Ge in Fd-3m, recoiling Ge atom, bonded to 4 Ge, 144-atom cell at 0 K, kicked along [-0.04 -0.73 1], 35° from pointing at a bonded neighbour, on a line that passes 0.6 Å from the Ge atom 4.0 Å ahead, one trajectory after a recoil of 51.4 eV by r2SCAN molecular dynamics => PE at 59.18 fs, referenced to the perfect lattice 16.09 eV, PE at 88.95 fs, referenced to the perfect lattice 27.61 eV, PE at 134.08 fs, referenced to the perfect lattice 32.92 eV, PE at 201.88 fs, referenced to the perfect lattice 36.69 eV, PE at 298.81 fs, referenced to the perfect lattice 30.92 eV, PE at 446.33 fs, referenced to the perfect lattice 24.41 eV